DFT results

formula & space group & method & lowest Γ-point phonon frequency excluding acoustic modes (imaginary reported as negative) [cm^-1] \\
\hline
Pd$_2$Fe$_3$Ni$_2$ & R3m, rhombohedral & SevenNet-0 (machine-learned potential) & 32.36 \\